Calculated properties

When gaseous Rh(NO) (name: nitrosylrhodium) is calculated with ωB97X-D3(BJ), the Rh-N distance is 1.690 Å. When gaseous Rh(NMe2)2⁺ (singlet, cation of: bis(dimethylamido)rhodium) is calculated with ωB97X-D3(BJ) (remark: a ground state's spin is unsure), the Rh-N distance (center to ligand) is 1.865 Å and the N-Rh-N angle is 129 degrees. When gaseous Rh(NH2)3 (name: triamidorhodium) is calculated with ωB97X-D3(BJ), the Rh-N distance (center to ligand) is 1.832 Å and the N-Rh-N angle is 120 degrees. We ran ωB97X-D3(BJ) on the protonolysis reaction Rh(CH₂CHCH₂)(CO)₂(g) + N₂H₄(g) → Rh(NH₂NH)(CO)₂(g) + CH₃CHCH₂(g) and found that its Rh-N distance (new bond in the first product) is 2.01 Å, its Rh-N Mayer bond order (new bond in the first product) is 1.17, its Hirshfeld charge on the Rh in the first product is 0.15 e, its H-C distance (new bond in the second product) is 1.10 Å and its H-C Mayer bond order (new bond in the second product) is 0.96. When the gas-phase protolysis Rh(CH2CHCH2)3 + (CH3)2NNH2 → Rh(CH3N(CH3)NH)(CH2CHCH2)2 + CH3CHCH2 is calculated with ωB97X-D3(BJ), the Rh-N distance (new bond in the first product) is 2.05 Å, the Rh-N Mayer bond order (new bond in the first product) is 1.10, the Hirshfeld charge on the Rh in the first product is 0.38 e, the H-C distance (new bond in the second product) is 1.10 Å and the H-C Mayer bond order (new bond in the second product) is 0.96.